Relaxed structures from a DFT study of these cases:
- an O vacancy with added H near the interface of Al2O3 on GaN(0001)
- an O vacancy near the interface of Al2O3 on GaN(0001)

They can include metastable forms and reference structures, such as a clean host or a free molecule. Learned potentials proposed many of the starting structures, and made any amorphous part.

A periodic cell (Al52Ga75H5N75O78, net moment 1 μB), relaxed in r2SCAN:
285
Lattice="11.4785 0 0 -0.4415 11.47 0 -0.3313 -0.3754 23.6772" pbc="T T T"
N 8.676 2.552 0.134
N 2.502 4.022 0.075
N 10.918 4.827 0.144
N 0.805 10.125 0.051
N 6.537 0.154 0.239
N 0.303 1.72 0.2
N 4.769 6.261 0.182
N 6.983 8.474 0.181
N 3.91 9.369 0.186
N 1.698 7.079 0.264
N 10.093 7.896 0.32
N 9.136 10.924 0.296
Ga 5.151 1.474 0.666
Ga 2.14 2.21 0.7
Ga 7.253 3.881 0.727
Ga 4.3 4.47 0.745
Ga 10.44 3.052 0.788
Ga 1.208 5.266 0.81
Ga 9.515 6.082 0.848
Ga 6.677 6.566 0.823
Ga 3.509 7.571 0.824
Ga 5.685 9.788 0.833
Ga 2.556 10.642 0.751
Ga 10.956 11.361 0.806
Ga 8.278 0.78 0.859
Ga 0.38 8.393 0.858
Ga 8.688 9.095 0.899
N 5.189 1.449 2.659
N 2.112 2.21 2.671
N 10.5 2.987 2.734
N 7.4 3.736 2.727
N 4.309 4.49 2.711
N 1.234 5.273 2.749
N 2.552 10.631 2.713
N 10.957 11.386 2.746
N 8.289 0.706 2.782
N 9.636 6.035 2.81
N 6.547 6.782 2.777
N 3.449 7.566 2.761
N 0.372 8.347 2.788
N 8.732 9.102 2.819
N 5.659 9.854 2.766
Ga 3.436 0.947 3.34
Ga 5.639 3.219 3.346
Ga 6.509 0.189 3.364
Ga 0.353 1.71 3.36
Ga 8.729 2.493 3.388
Ga 2.552 3.983 3.359
Ga 10.954 4.761 3.404
Ga 7.861 5.505 3.405
Ga 4.773 6.272 3.361
Ga 1.685 7.052 3.401
Ga 10.075 7.823 3.411
Ga 6.967 8.567 3.411
Ga 3.878 9.36 3.374
Ga 0.805 10.13 3.409
Ga 9.18 10.896 3.4
N 6.52 0.184 5.315
N 3.427 0.941 5.3
N 0.351 1.697 5.318
N 8.746 2.471 5.342
N 5.644 3.225 5.304
N 2.544 3.986 5.319
N 7.858 5.519 5.348
N 4.763 6.291 5.317
N 1.67 7.045 5.348
N 3.871 9.36 5.325
N 9.187 10.887 5.348
N 10.952 4.75 5.357
N 10.07 7.819 5.358
N 6.972 8.592 5.356
N 0.789 10.114 5.35
Ga 5.189 1.448 5.948
Ga 4.317 4.502 5.928
Ga -0.085 -0.079 5.991
Ga 8.29 0.683 5.963
Ga 2.107 2.204 5.97
Ga 10.515 2.965 5.986
Ga 7.409 3.737 5.96
Ga 1.232 5.263 5.992
Ga 9.622 6.03 5.975
Ga 6.534 6.799 5.955
Ga 3.438 7.569 5.952
Ga 0.353 8.328 5.991
Ga 8.749 9.099 5.98
Ga 5.639 9.872 5.958
Ga 2.55 10.634 5.972
N -0.074 -0.095 7.947
N 8.294 0.669 7.915
N 5.176 1.449 7.894
N 2.098 2.199 7.931
N 10.522 2.952 7.945
N 7.415 3.738 7.909
N 4.315 4.512 7.871
N 9.612 6.024 7.924
N 6.542 6.816 7.899
N 3.429 7.575 7.9
N 0.351 8.315 7.943
N 8.767 9.094 7.929
N 5.634 9.883 7.906
N 2.535 10.629 7.92
N 1.221 5.261 7.962
Ga 8.739 2.451 8.536
Ga 5.634 3.232 8.499
Ga 2.574 3.977 8.536
Ga 4.77 6.301 8.484
Ga 6.979 8.618 8.513
Ga 3.866 9.365 8.534
Ga 6.513 0.203 8.552
Ga 3.424 0.931 8.575
Ga 0.351 1.668 8.622
Ga 10.908 4.75 8.576
Ga 7.845 5.53 8.551
Ga 1.681 7.058 8.571
Ga 10.069 7.792 8.582
Ga 0.792 10.086 8.607
Ga 9.195 10.882 8.576
N 5.627 3.251 10.425
N 4.779 6.321 10.406
N 6.988 8.666 10.445
N 6.489 0.25 10.5
N 3.397 0.923 10.528
N 8.741 2.452 10.472
N 2.601 3.972 10.495
N 7.813 5.535 10.513
N 10.07 7.757 10.536
N 3.853 9.377 10.474
N 9.216 10.89 10.523
N 0.345 1.633 10.616
N 10.877 4.745 10.552
N 1.697 7.031 10.554
N 0.8 10.021 10.572
Ga 7.391 3.72 11.029
Ga 1.228 5.216 10.987
Ga 10.477 2.927 11.125
Ga 4.375 4.557 11.055
Ga 6.509 6.869 11.06
Ga 3.488 7.589 11.075
Ga 8.772 9.112 11.082
Ga 5.633 9.923 11.053
Ga 8.28 0.672 11.17
Ga 5.144 1.516 11.153
Ga 2.122 2.21 11.186
Ga 0.339 8.239 11.242
Ga 2.536 10.611 11.195
Ga 9.535 6.022 11.26
Ga -0.512 11.271 11.29
H 8.318 0.63 12.705
O 7.308 3.355 12.847
O 1.126 5.027 12.82
O 6.572 7.384 12.826
O 4.777 1.915 12.932
O 4.773 4.777 12.901
O 3.873 7.512 12.878
O 9.065 8.97 12.913
O 5.331 10.002 12.868
O 1.821 2.443 13.025
O 10.397 2.995 13.062
O 9.029 6.143 13.116
O -0.258 10.706 13.087
O 2.548 10.834 13.08
O 0.225 7.855 13.151
Al 8.13 7.677 13.646
Al 5.594 3.295 13.709
Al 8.724 2.886 13.847
Al 0.508 3.592 13.766
Al 5.286 8.388 13.793
Al 4.028 6.069 13.898
Al 0.851 6.381 13.91
Al 4.159 10.901 13.922
Al 10.559 9.196 14.058
Al 1.126 11.131 14.289
Al 2.83 2.382 14.493
O 8.655 1.33 14.748
O -0.281 5.23 14.789
O 2.43 6.203 14.75
O 6.955 8.628 14.838
Al 9.349 5.739 14.882
O 5.528 0.463 15.005
O 4.096 3.579 14.952
O 5.075 6.858 15.049
O 4.235 9.423 14.957
O 8.961 4.024 15.124
O 9.651 7.633 15.082
O 3.038 0.739 15.207
O 0.422 0.786 15.158
O 6.64 2.959 15.183
O 0.703 9.625 15.224
O 9.434 10.246 15.21
Al 10.15 0.499 15.349
O 1.352 3.151 15.344
Al 7.017 1.171 15.575
O 7.527 5.95 15.639
Al 7.947 9.647 15.929
Al 6.492 7.325 16.108
Al 7.448 4.212 16.214
Al 4.49 0.845 16.486
Al 2.42 6.508 16.495
Al 0.624 1.976 16.62
Al -0.127 5.053 16.584
Al 4.06 9.171 16.647
O 7.236 11.094 16.555
Al 4.283 3.956 16.665
O 10.336 1.422 16.832
O 2.575 8.231 16.843
O 9.75 5.82 16.887
O 0.743 6.501 16.884
Al 0.964 9.111 16.882
Al 9.614 7.615 16.992
O 7.963 8.273 17.062
O 6.136 1.456 17.191
O 3.79 2.37 17.263
O 5.877 4.508 17.255
O 5.315 8.066 17.33
O 3.207 5.211 17.393
O 10.75 8.911 17.427
O -0.022 3.555 17.491
O 3.967 10.762 17.453
O 8.505 3.795 17.689
Al 9.556 2.442 17.998
Al 7.124 0.379 18.069
O 1.502 1.415 18.119
O 1.528 9.872 18.469
Al 9.087 5.339 18.556
O 8.483 1.186 18.744
Al 3.253 2.326 18.948
Al 5.815 4.628 19.034
O 9.65 7.177 18.953
Al 5.05 7.7 19.046
Al 10.264 9.357 19.097
Al 1.518 -0.003 19.207
O 2.105 3.697 19.343
O 5.882 10.83 19.261
O -0.654 11.062 19.297
Al 0.284 3.488 19.386
O 10.672 4.963 19.419
Al 2.918 5.329 19.377
O 4.649 6.018 19.371
O 3.718 8.822 19.416
O 8.663 10.126 19.397
Al 4.067 10.665 19.357
O 10.534 2.219 19.5
O 7.478 5.2 19.487
O 1.662 6.647 19.455
O 3.376 0.614 19.587
O 4.778 3.305 19.643
Al 1.91 8.455 19.646
Al 9.834 0.529 19.703
Al -0.221 6.668 19.794
O 6.47 8.135 19.913
Al 7.077 9.73 19.901
O 0.071 8.498 20.039
H 8.136 7.103 20.57
O 1.557 -0.255 21.131
O 6.716 2.117 21.287
O 0.506 3.662 21.311
O 3.083 5.133 21.296
Al 7.6 5.101 21.268
O 3.951 10.629 21.318
O 9.283 0.655 21.433
O 3.375 2.3 21.523
O 2.005 8.673 21.463
Al 5.22 2.951 21.55
O 8.909 3.904 21.58
O 5.866 4.786 21.573
O 10.838 6.336 21.552
N 8.055 6.895 21.575
Al 3.147 0.474 21.68
O 4.813 7.65 21.735
O 7.211 9.769 21.669
O 10.043 9.298 21.759
Al 0.464 9.632 21.793
Al 8.296 2.156 21.932
Al 2.216 3.664 21.866
Al 6.607 8.071 21.948
Al 10.586 4.562 21.952
Al 4.504 5.901 22.015
Al 3.64 9.009 22.009
Al 9.693 7.539 22.188
Al 8.749 10.489 22.159
H 6.242 -0.253 22.896
H -0.051 1.324 22.855
H 1.353 6.734 22.921
N 3.075 0.523 23.646
N 5.214 2.843 23.614

A periodic cell (Al52Ga75H5N75O78, net moment 1 μB), relaxed in r2SCAN:
285
Lattice="11.4785 0 0 -0.4415 11.47 0 -0.3313 -0.3754 23.6772" pbc="T T T"
N 8.689 2.489 0.13
N 2.497 4.029 0.107
N 0.822 10.145 0.125
N 6.534 0.15 0.244
N 0.309 1.721 0.239
N 4.838 6.252 0.199
N 6.971 8.523 0.197
N 3.897 9.357 0.181
N 10.852 4.8 0.283
N 1.712 7.062 0.282
N 10.129 7.904 0.318
N 9.175 10.891 0.28
Ga 5.165 1.478 0.685
Ga 2.15 2.21 0.725
Ga 7.292 3.845 0.71
Ga 8.291 0.731 0.847
Ga 4.317 4.475 0.761
Ga 1.191 5.26 0.848
Ga 6.774 6.626 0.826
Ga 3.54 7.551 0.824
Ga 5.678 9.789 0.831
Ga 2.584 10.647 0.788
Ga 10.957 11.366 0.848
Ga 10.412 3.004 0.855
Ga 9.447 6.135 0.896
Ga 0.392 8.384 0.875
Ga 8.697 9.076 0.891
N 5.193 1.45 2.68
N 2.115 2.209 2.699
N 7.405 3.73 2.739
N 4.312 4.491 2.731
N 2.561 10.634 2.744
N 8.293 0.692 2.783
N 10.494 2.97 2.788
N 1.235 5.271 2.783
N 6.547 6.783 2.798
N 3.453 7.564 2.767
N 0.381 8.347 2.809
N 8.738 9.1 2.826
N 5.653 9.856 2.776
N 10.958 11.387 2.781
N 9.639 6.04 2.858
Ga 6.511 0.186 3.369
Ga 3.444 0.951 3.361
Ga 0.359 1.708 3.391
Ga 8.717 2.478 3.406
Ga 5.646 3.222 3.353
Ga 2.558 3.985 3.376
Ga 10.949 4.759 3.42
Ga 7.858 5.503 3.415
Ga 4.779 6.274 3.366
Ga 1.691 7.052 3.413
Ga 10.079 7.829 3.426
Ga 6.969 8.57 3.41
Ga 3.883 9.356 3.386
Ga 0.812 10.128 3.424
Ga 9.179 10.889 3.413
N 6.519 0.192 5.328
N 3.43 0.949 5.325
N 0.354 1.704 5.348
N 5.642 3.232 5.321
N 2.545 3.993 5.34
N 4.76 6.297 5.33
N 3.87 9.364 5.341
N 8.742 2.473 5.364
N 10.952 4.754 5.379
N 7.855 5.523 5.366
N 1.671 7.051 5.364
N 10.072 7.83 5.377
N 6.971 8.602 5.364
N 0.792 10.122 5.369
N 9.186 10.895 5.365
Ga 4.318 4.511 5.937
Ga 11.392 -0.073 5.999
Ga 8.286 0.687 5.974
Ga 5.192 1.457 5.96
Ga 2.11 2.214 5.985
Ga 10.511 2.973 5.996
Ga 7.406 3.744 5.968
Ga 1.232 5.27 6
Ga 9.622 6.038 5.975
Ga 6.531 6.809 5.954
Ga 3.438 7.575 5.96
Ga 0.355 8.336 5.998
Ga 8.746 9.106 5.984
Ga 5.638 9.88 5.962
Ga 2.553 10.641 5.982
N 8.284 0.681 7.929
N 5.177 1.465 7.916
N 7.411 3.752 7.922
N 4.313 4.527 7.888
N 9.611 6.04 7.927
N 6.535 6.834 7.903
N 3.423 7.589 7.911
N 8.761 9.111 7.937
N 5.626 9.899 7.915
N 2.535 10.646 7.936
N -0.077 -0.077 7.957
N 2.098 2.217 7.951
N 10.518 2.969 7.962
N 1.22 5.275 7.977
N 0.351 8.331 7.953
Ga 8.734 2.463 8.537
Ga 5.632 3.253 8.507
Ga 2.572 3.997 8.545
Ga 7.843 5.55 8.541
Ga 4.765 6.319 8.488
Ga 6.973 8.634 8.51
Ga 3.862 9.374 8.541
Ga 6.509 0.21 8.563
Ga 3.422 0.947 8.577
Ga 0.348 1.687 8.621
Ga 10.905 4.771 8.581
Ga 1.676 7.072 8.577
Ga 10.065 7.808 8.577
Ga 0.788 10.103 8.607
Ga 9.191 10.9 8.574
N 5.626 3.277 10.447
N 4.769 6.344 10.412
N 6.978 8.69 10.442
N 6.477 0.259 10.527
N 3.395 0.952 10.548
N 8.736 2.469 10.477
N 2.598 3.995 10.517
N 7.808 5.56 10.499
N 10.063 7.785 10.528
N 3.844 9.386 10.484
N 9.209 10.922 10.519
N 0.342 1.664 10.627
N 10.872 4.777 10.563
N 1.684 7.049 10.563
N 0.793 10.055 10.572
Ga 7.403 3.753 11.014
Ga 1.218 5.24 11.006
Ga 6.505 6.889 11.049
Ga 5.144 1.538 11.119
Ga 10.469 2.961 11.115
Ga 4.372 4.592 11.07
Ga 3.472 7.599 11.091
Ga 8.764 9.14 11.058
Ga 5.62 9.925 11.076
Ga 8.278 0.69 11.18
Ga 2.103 2.239 11.169
Ga 0.33 8.274 11.227
Ga 2.534 10.625 11.187
Ga -0.081 -0.168 11.284
Ga 9.521 6.059 11.26
H 8.291 0.649 12.715
O 7.351 3.416 12.845
O 6.539 7.401 12.808
O 4.767 2.058 12.936
O 4.771 4.829 12.92
O 1.177 5.027 12.852
O 3.788 7.491 12.908
O 9.04 9.028 12.886
O 5.281 9.957 12.889
O 10.439 3.017 13.043
O 1.906 2.431 13.097
O 8.973 6.192 13.085
O 0.233 7.939 13.133
O -0.27 10.788 13.088
O 2.558 10.896 13.061
Al 8.099 7.734 13.624
Al 5.704 3.437 13.719
Al 0.573 3.542 13.745
Al 5.253 8.34 13.804
Al 8.774 2.922 13.852
Al 0.863 6.45 13.875
Al 3.95 6.065 13.955
Al 10.533 9.264 14.026
Al 4.13 10.8 13.982
Al 3.363 2.16 14.079
Al 1.117 11.231 14.281
O 8.686 1.367 14.738
O -0.351 5.561 14.755
O 6.902 8.652 14.813
O 4.134 3.543 14.936
Al 9.329 5.817 14.859
O 2.366 6.214 14.857
O 5.535 0.468 14.95
O 5.068 6.845 15.031
O 9.525 7.723 15.038
O 4.174 9.358 15.001
O 3.098 0.729 15.135
O 9.039 4.064 15.119
O 0.433 0.897 15.154
O 6.702 2.978 15.172
O 0.725 9.742 15.217
O 9.429 10.286 15.18
Al 10.16 0.528 15.358
O 0.814 3.444 15.499
Al 7.034 1.172 15.56
O 7.5 5.95 15.626
Al 7.929 9.664 15.882
Al 6.463 7.333 16.108
Al 7.5 4.222 16.24
Al -0.187 4.773 16.384
Al 4.504 0.811 16.493
O 7.248 11.12 16.52
Al 2.334 6.407 16.635
Al 0.544 2 16.676
Al 4.323 3.884 16.663
Al 3.969 9.095 16.695
O 9.74 5.801 16.814
O 10.315 1.33 16.901
Al 9.525 7.619 16.922
O 2.424 8.174 16.864
Al 0.952 9.285 16.887
O 7.886 8.306 17.027
O 6.137 1.431 17.17
O 3.779 2.313 17.247
O 5.912 4.453 17.25
O 0.688 6.133 17.189
O 5.243 8.004 17.334
O 10.761 8.878 17.326
O 3.261 5.121 17.392
O 3.95 10.728 17.437
O -0.222 3.481 17.66
O 8.53 3.78 17.696
Al 7.148 0.371 18.066
O 1.492 1.402 18.12
Al 9.608 2.446 18.06
Al 9.082 5.387 18.528
O 1.565 9.93 18.476
O 9.634 7.195 18.748
O 8.489 1.181 18.771
Al 0.091 6.63 18.848
Al 3.206 2.304 18.92
Al 5.856 4.599 19.033
Al 5.058 7.674 19.076
Al 10.255 9.215 19.079
Al 1.503 0.003 19.249
O 5.898 10.802 19.241
O 1.933 6.629 19.329
O 8.673 10.08 19.334
O -0.637 10.953 19.334
O 2.064 3.666 19.386
O 10.744 5.099 19.446
Al 3.048 5.223 19.403
O 4.719 5.984 19.377
O 3.735 8.832 19.417
Al 4.078 10.665 19.368
Al 0.24 3.491 19.489
O 7.509 5.172 19.468
O 3.376 0.618 19.604
O 10.543 2.161 19.607
O 4.709 3.333 19.602
Al 1.94 8.433 19.631
Al 9.842 0.453 19.696
O 0.139 8.217 19.714
O 6.487 8.099 19.911
Al 7.1 9.682 19.886
H 10.769 5.962 20.753
O 1.551 -0.193 21.187
O 6.674 2.033 21.296
O 3.116 5.103 21.323
Al 7.632 5.146 21.251
O 3.944 10.621 21.327
O 9.283 0.588 21.427
O 0.476 3.633 21.392
O 1.944 8.722 21.439
O 5.881 4.729 21.544
O 3.394 2.305 21.565
Al 5.224 2.944 21.576
O 8.896 3.83 21.584
Al 3.171 0.49 21.704
O 10.793 6.157 21.728
O 4.808 7.633 21.727
O 10.168 9.241 21.671
O 7.279 9.715 21.65
N 8.029 6.784 21.796
Al 8.273 2.089 21.913
Al 2.217 3.659 21.895
Al 6.677 7.997 21.921
Al 0.502 9.728 21.924
Al 4.555 5.876 22.021
Al 3.63 8.989 21.997
Al 10.524 4.395 22.136
Al 8.812 10.423 22.137
Al 9.63 7.47 22.165
H 6.236 -0.256 22.9
H -0.06 1.324 22.895
H 1.351 6.701 22.939
N 5.223 2.842 23.643
N 3.088 0.524 23.674

A periodic cell (Al52Ga75H5N75O78, net moment 1 μB), relaxed in r2SCAN:
285
Lattice="11.4785 0 0 -0.4415 11.47 0 -0.3313 -0.3754 23.6772" pbc="T T T"
N 0.807 10.118 0.041
N 8.697 2.51 0.096
N 2.492 4.036 0.083
N 10.848 4.856 0.142
N 4.86 6.262 0.148
N 6.532 0.173 0.236
N 0.307 1.729 0.19
N 3.925 9.365 0.182
N 1.725 7.075 0.263
N 10.113 7.907 0.345
N 6.975 8.556 0.306
N 9.134 10.914 0.27
Ga 5.146 1.486 0.661
Ga 2.143 2.212 0.698
Ga 7.294 3.851 0.653
Ga 4.311 4.488 0.73
Ga 2.555 10.632 0.742
Ga 8.287 0.765 0.848
Ga 10.432 3.055 0.774
Ga 1.175 5.276 0.802
Ga 3.551 7.557 0.811
Ga 10.954 11.361 0.782
Ga 9.464 6.139 0.893
Ga 6.781 6.631 0.854
Ga 0.394 8.388 0.859
Ga 8.721 9.111 0.936
Ga 5.668 9.834 0.877
N 5.191 1.459 2.654
N 2.115 2.213 2.667
N 10.502 2.991 2.724
N 7.402 3.744 2.689
N 4.313 4.501 2.697
N 1.231 5.276 2.742
N 2.555 10.633 2.707
N 10.958 11.39 2.731
N 8.293 0.709 2.776
N 9.645 6.039 2.845
N 6.547 6.784 2.805
N 3.461 7.566 2.75
N 0.385 8.35 2.794
N 5.652 9.873 2.801
N 8.746 9.111 2.852
Ga 3.44 0.95 3.335
Ga 5.647 3.231 3.329
Ga 2.557 3.989 3.347
Ga 6.513 0.206 3.374
Ga 0.354 1.712 3.351
Ga 8.727 2.501 3.373
Ga 10.958 4.759 3.409
Ga 7.864 5.503 3.409
Ga 4.778 6.275 3.367
Ga 1.694 7.053 3.395
Ga 10.089 7.829 3.428
Ga 6.97 8.577 3.419
Ga 3.874 9.362 3.381
Ga 0.807 10.136 3.405
Ga 9.188 10.908 3.409
N 6.526 0.195 5.324
N 3.432 0.945 5.298
N 0.354 1.701 5.313
N 8.75 2.478 5.333
N 5.65 3.232 5.295
N 2.55 3.99 5.312
N 4.765 6.293 5.324
N 1.677 7.047 5.347
N 3.871 9.362 5.331
N 10.959 4.749 5.364
N 7.862 5.518 5.354
N 10.079 7.823 5.373
N 6.977 8.597 5.365
N 0.793 10.12 5.35
N 9.194 10.897 5.356
Ga 5.191 1.458 5.947
Ga 4.322 4.503 5.927
Ga -0.078 -0.072 5.995
Ga 8.297 0.693 5.965
Ga 2.111 2.209 5.965
Ga 10.517 2.966 5.986
Ga 7.413 3.738 5.961
Ga 1.24 5.265 5.991
Ga 9.628 6.031 5.976
Ga 6.539 6.801 5.955
Ga 3.442 7.571 5.956
Ga 0.363 8.333 5.993
Ga 8.756 9.105 5.982
Ga 5.642 9.878 5.956
Ga 2.553 10.64 5.973
N 8.302 0.676 7.917
N 5.18 1.455 7.895
N 2.102 2.204 7.929
N 10.525 2.953 7.949
N 7.42 3.739 7.911
N 4.32 4.512 7.873
N 9.618 6.025 7.927
N 6.549 6.817 7.901
N 3.435 7.578 7.905
N 0.36 8.32 7.947
N 8.775 9.099 7.933
N 5.638 9.887 7.905
N 2.54 10.636 7.923
N -0.065 -0.088 7.953
N 1.228 5.263 7.965
Ga 6.52 0.207 8.545
Ga 8.743 2.455 8.545
Ga 5.641 3.236 8.504
Ga 2.579 3.977 8.539
Ga 4.776 6.302 8.483
Ga 6.986 8.621 8.506
Ga 3.871 9.371 8.533
Ga 3.428 0.938 8.579
Ga 0.359 1.675 8.63
Ga 10.913 4.75 8.576
Ga 7.851 5.529 8.554
Ga 1.686 7.06 8.57
Ga 10.075 7.794 8.581
Ga 0.799 10.091 8.611
Ga 9.202 10.888 8.576
N 5.638 3.253 10.432
N 4.786 6.32 10.406
N 6.997 8.668 10.439
N 6.501 0.25 10.49
N 3.403 0.933 10.536
N 8.742 2.457 10.485
N 2.606 3.972 10.503
N 7.819 5.532 10.518
N 10.076 7.755 10.537
N 3.859 9.382 10.475
N 9.225 10.895 10.525
N 0.354 1.642 10.632
N 10.881 4.745 10.554
N 1.703 7.033 10.555
N 0.807 10.026 10.577
Ga 1.232 5.219 10.985
Ga 5.643 9.926 11.04
Ga 5.161 1.513 11.149
Ga 10.477 2.93 11.134
Ga 7.395 3.722 11.055
Ga 4.382 4.557 11.057
Ga 6.517 6.871 11.052
Ga 3.494 7.592 11.066
Ga 8.781 9.116 11.074
Ga 8.286 0.672 11.175
Ga 2.13 2.216 11.212
Ga 0.346 8.243 11.238
Ga 2.544 10.619 11.2
Ga 9.54 6.021 11.262
Ga -0.504 11.279 11.292
H 8.318 0.626 12.71
O 1.119 5.033 12.816
O 6.588 7.389 12.817
O 4.847 1.865 12.939
O 7.313 3.371 12.885
O 4.767 4.753 12.907
O 3.885 7.509 12.867
O 9.083 8.974 12.906
O 5.356 10.009 12.858
O 1.824 2.46 13.063
O 10.385 3.003 13.078
O 9.023 6.126 13.127
O -0.245 10.73 13.093
O 2.562 10.86 13.084
O 0.233 7.868 13.153
Al 8.149 7.681 13.633
Al 5.595 3.275 13.732
Al 0.491 3.611 13.771
Al 5.294 8.39 13.776
Al 8.723 2.89 13.881
Al 4.033 6.064 13.884
Al 0.848 6.388 13.908
Al 4.188 10.926 13.896
Al 10.578 9.216 14.047
Al 1.137 11.16 14.299
Al 2.784 2.409 14.568
O 2.435 6.2 14.735
O 8.637 1.327 14.763
O -0.295 5.225 14.771
O 6.968 8.621 14.83
Al 9.336 5.725 14.899
O 4.238 9.432 14.926
O 5.519 0.462 15.034
O 4.09 3.576 14.971
O 5.089 6.849 15.026
O 9.655 7.626 15.072
O 0.405 0.8 15.182
O 3.008 0.757 15.233
O 6.622 2.962 15.243
O 8.963 4.001 15.194
O 0.72 9.648 15.221
O 9.444 10.245 15.206
Al 10.132 0.5 15.368
O 1.304 3.185 15.386
Al 7.01 1.162 15.615
O 7.522 5.928 15.678
Al 7.959 9.637 15.92
Al 6.496 7.322 16.091
Al 7.439 4.211 16.285
Al 4.483 0.831 16.505
Al 2.428 6.495 16.482
Al -0.107 5.011 16.56
Al 4.051 9.174 16.609
O 7.248 11.077 16.555
Al 0.586 1.969 16.651
Al 4.305 3.945 16.69
O 2.574 8.223 16.825
O 10.299 1.423 16.856
O 9.776 5.819 16.878
O 0.761 6.451 16.873
Al 0.987 9.136 16.878
Al 9.648 7.623 16.962
O 7.985 8.264 17.051
O 6.132 1.403 17.244
O 3.78 2.36 17.257
O 5.88 4.492 17.347
O 5.29 8.057 17.278
O 3.212 5.2 17.39
O 10.782 8.911 17.411
O -0.076 3.539 17.523
O 3.959 10.743 17.452
O 8.479 3.844 17.824
Al 9.54 2.454 18.041
Al 7.135 0.306 18.097
O 1.497 1.41 18.136
O 1.55 9.864 18.472
Al 9.164 5.404 18.553
O 8.47 1.173 18.754
Al 3.207 2.3 18.931
O 9.711 7.206 18.932
Al 5.025 7.678 18.982
Al 5.741 4.624 19.135
Al 10.278 9.32 19.093
Al 1.518 -0.024 19.22
O 5.917 10.668 19.238
O 2.075 3.691 19.34
O -0.652 11.039 19.284
Al 0.261 3.48 19.42
Al 2.878 5.319 19.375
O 4.592 6.021 19.376
O 3.739 8.806 19.423
O 8.674 10.086 19.356
Al 4.088 10.646 19.361
O 10.526 2.196 19.53
O 10.684 4.976 19.45
O 7.457 5.517 19.464
O 1.655 6.651 19.457
O 3.379 0.594 19.58
O 4.723 3.258 19.635
H 7.228 6.559 19.579
Al 9.825 0.488 19.692
O 6.601 7.887 19.663
Al 1.929 8.455 19.657
Al -0.204 6.683 19.833
Al 7.128 9.518 19.827
O 0.101 8.513 20.064
O 1.557 -0.286 21.128
O 6.687 2.066 21.268
O 0.492 3.667 21.332
O 3.082 5.131 21.299
O 3.963 10.631 21.313
O 9.247 0.6 21.408
O 5.851 4.744 21.382
Al 7.613 5.137 21.389
O 3.34 2.284 21.527
Al 5.19 2.902 21.532
O 8.89 3.875 21.504
O 2.043 8.657 21.47
O 10.826 6.344 21.568
O 7.209 9.636 21.598
Al 3.136 0.455 21.683
O 4.902 7.666 21.705
O 10.024 9.258 21.751
Al 0.456 9.588 21.784
Al 8.28 2.117 21.893
Al 2.205 3.665 21.88
Al 10.555 4.572 21.944
N 7.989 6.792 21.851
Al 4.537 5.903 21.966
Al 3.685 9.005 22.004
Al 6.676 8 22.135
Al 8.718 10.432 22.128
Al 9.61 7.496 22.197
H -0.046 1.333 22.845
H 6.225 -0.253 22.893
H 1.369 6.736 22.92
N 3.074 0.517 23.646
N 5.204 2.851 23.588
